r2SCAN meta-GGA predicts that tetragonal MnIr₃ [P4/mmm] (remark: not the ground state) has a total magnetic moment per atom of 0.00 Bohr magnetons per atom.

DFT (PBEsol) gives K3EuBi2S6 [C2/m] a density of states within about 0.4 eV of the Fermi energy of 0.774 states/eV per atom, a spin polarization near EF of 76.54 %, a Voigt–Reuss–Hill shear modulus of 22.71 GPa, a Young's modulus (Voigt–Reuss–Hill average) of 57.53 GPa, a largest single-site spin moment (m_max) of 6.378 μ_B and a Hill-averaged Poisson ratio of 0.266.

DFT (PBEsol) gives cubic ZrRh₂Zn [Fm3̄m] (on the lattice of TiRh2Zn) an intrinsic resistivity at 300 K of 10.8 μΩ-cm.

WC gives tetragonal Si₇C [P4̄m2] (+1% biaxial strain in the (001) plane) a density of states within about 0.2 eV of the Fermi energy of 0.045 states/eV per atom.